Simulation summary

Al3Ir (P63/mmc), free-standing 0.21 nm thick (11-20) film, 1 atomic layer, 300 K, current along [0001]
functional: PBEsol on rescaled r2SCAN geometries
remark: not checked against measurements; partly reconstructed from the ideal cut
ballistic conductance per unit width: 2.44 G₀/nm
ballistic conductance per unit area: 0.886 ×10¹⁵ S/m²
ballistic conductance per area normalized to the bulk value: 2.26
σ/σ<sub>bulk</sub> in the constant relaxation time approximation with τ = τ<sub>bulk</sub>: 1.94

ScAl<sub>2</sub> (Fd-3m), substrate-free layer, 1.16 nm thick, parallel to the (110) plane, conduction along [001] at 300 K, 9 layers of atoms, each face ending in aluminum
functional: PBEsol on rescaled r2SCAN geometries
remark: not checked against measurements
width-normalized ballistic conductance at ΔE<sub>F</sub> = -0.2 eV: 8.43 G₀/nm
width-normalized ballistic conductance at ΔE<sub>F</sub> = -0.1 eV: 7.52 G₀/nm
width-normalized ballistic conductance at ΔE<sub>F</sub> = +0.1 eV: 4.72 G₀/nm
width-normalized ballistic conductance at ΔE<sub>F</sub> = +0.2 eV: 6.12 G₀/nm